RuO2(110) (P42/mnm)/CuPN2(101) (I-42d) interface by r2SCAN+rVV10 with HSE06 band edges (remark: this method failed a lab check: a barrier's change between two metals on one substrate) -> E_c − E_F at the interface 2.01 eV, E_F − E_v at the interface 1.28 eV
In0.75Ga0.25As/Al0.8125Ga0.1875Sb on GaSb(110) by HSE06 + spin-orbit coupling -> electron barrier from In0.75Ga0.25As into Al0.8125Ga0.1875Sb 1.48 eV, hole barrier from In0.75Ga0.25As into Al0.8125Ga0.1875Sb -0.238 eV, calculated bandgap of In0.75Ga0.25As 0.117 eV, calculated bandgap of Al0.8125Ga0.1875Sb 1.36 eV
YH2(110) (Fm-3m) deposited on ZnS(110) (F-43m) by r2SCAN+rVV10 (remark: this method failed a lab check: work of separation) -> interface separation energy 1.47 J m-2
AgBr(100) (Fm-3m) deposited on BaSnO3(100) (Pm-3m), lattice match 2 by r2SCAN+rVV10 with HSE06 band edges -> hole barrier from AgBr into BaSnO3 2.06 eV, electron barrier from BaSnO3 into AgBr 1.42 eV